DFT results

[GGA-PBEsol] Pt2Co2GeSi3 [Pm], +1.8% [001]/[010] shear strain: N(E) within ~0.2 eV of EF = 0.230 states/eV per atom, elastic strain energy = 1.577 meV atom⁻¹, σ_shear = 2.089 GPa
[SCAN+rVV10] Ag7Pb [Fm-3m]: E_f = 0.1 eV atom⁻¹
[r²SCAN] TiReS4, atomically thin sheet: N(E) within ~0.2 eV of EF = 0.250 states/eV per atom
[GGA-PBEsol] PtRhCo8 [P4/m]: V/N = 11 Å³ per atom
[TASK] V2MoO8 [Cmm2], +1.5% uniaxial deformation along [100], cell otherwise fixed: conduction-band effective mass = 1.02 mₑ
[GGA-PBEsol] Ti2Co3Al3 [P4mm]: E_f = -0.4 eV atom⁻¹
[r²SCAN] Si4CGe3 [P3m1]: compression modulus = 94 GPa
[PBEsol+DMFT] VNi2Se6 [C2/m]: computed energy gap = 0.0 eV